First-principles data

## Zn0.4375Cd0.5625S/GaAs on Ge(110)
HSE06 + SOC results
remark: this method failed a lab check: barrier for electrons
conduction band step from the first layer to the second layer: 0.321 eV